Simulation summary

Within r²SCAN, amorphous Fe-Co-P (17 at.% Co and 11 at.% P, balance Fe) (remark: a learned potential made the glass; some cells are partly ordered) is found to have a harmonic lattice specific heat CV at 500 K of 0.449 J g⁻¹ K⁻¹ and a harmonic lattice specific heat CV at 600 K of 0.454 J g⁻¹ K⁻¹.

amorphous IGTO (Sn:In:Ga = 47:40:13) was studied in r²SCAN+rVV10 (remark: a learned potential made the glass), where its Cahill-Pohl minimum thermal conductivity at 300 K equals 0.94 W/m·K, its glass-limit thermal conductivity from Cahill's formula for T ≫ ΘD equals 1.1 W/m·K, its longitudinal sound velocity equals 5.18 km s⁻¹ and its vT equals 2.59 km s⁻¹.

Within r²SCAN+rVV10, amorphous lanthanum titanium oxide (La0.61Ti0.39O1.695) (remark: a learned potential made the glass) is found to have a harmonic lattice specific heat CV at 100 K of 0.188 J g⁻¹ K⁻¹, a harmonic lattice specific heat CV at 150 K of 0.274 J g⁻¹ K⁻¹, a harmonic lattice specific heat CV at 200 K of 0.335 J g⁻¹ K⁻¹, a harmonic lattice specific heat CV at 250 K of 0.378 J g⁻¹ K⁻¹, a harmonic lattice specific heat CV at 300 K of 0.409 J g⁻¹ K⁻¹ and a harmonic lattice specific heat CV at 400 K of 0.447 J g⁻¹ K⁻¹.

amorphous Se-Si (43 at.% Si, balance Se) was studied in r²SCAN with HSE06's shift (remark: a learned potential made the glass; this method failed a lab check: Tauc gap, between like materials), where its calculated optical band gap (Tauc) equals 2.255 eV.